First-principles data

AgSb₄Se₇ (No. 164) by r²SCAN+rVV10 => shear modulus of elasticity 18 GPa, Young's modulus E 47 GPa